Compound  Space group  Theory  Remark  Degree of elongation of the equilibrium particle shape  ECS flatness  Fractional area of the dominant set of symmetry-equivalent faces on the Wulff polyhedron [%]  Wulff-shape surface energy Σγ_hkl A_hkl/ΣA_hkl [J/m^2]  E_form (5 nm NP) [eV/atom]  Wulff shape sphericity Ψ
La2Fe2Si2C  C2/m  r2SCAN  -  1.03  1.65  31  1.23  -0.322  0.89
tetragonal PdPt8  I4/mmm  r2SCAN  -  1  1.02  49.5  1.78  0.208  0.94
cubic Ta3Ga2N  P4_132  r2SCAN  -  1  1  48  1.962  -0.405  0.97
hexagonal Y2GaTe  P6_3/mmc  r2SCAN+rVV10  with most of the surface rearranged  1.99  1  50  0.641  -0.874  0.88
monoclinic CuTaO3  C2/m  r2SCAN+U  -  1.12  1.06  34  0.78  -2.293  0.907
tetragonal CaHf2Ir3  P4/mmm  r2SCAN  -  1  1.46  28.1  1.57  -0.635  0.92
cubic ScN  -  r2SCAN  -  1  1  100  1.364  -2.036  0.81
BiRuSe  P21/c  r2SCAN+rVV10  -  1.03  1.03  19  1.259  -0.107  0.94